Simulation summary

* B4 ZnO, indium–aluminum defect pair (InZn–AlZn): HSE06 hybrid DFT (remark: shallow levels aren't counted) only stable charge 2 e
* diamond cubic Si [Fd-3m], Sb on Si's site: HSE06 hybrid DFT (remark: shallow levels aren't counted) only stable charge 1 e
* zincblende GaAs, hydrogen–carbon defect pair (H_{i}–C_{As}): HSE06 hybrid DFT (remark: shallow levels aren't counted) only stable charge 0 e
* diamond-cubic Ge [Fd-3m], C on Ge's site: HSE06 hybrid DFT (remark: shallow levels aren't counted) only stable charge 0 e